We ran DFT-PBE on orthorhombic Al6 Co1 (space group Immm, orthorhombic) and found that its near-Fermi-level density of states (DOS, window half-width ≈ 0.2 eV) is 0.337 states/eV per atom.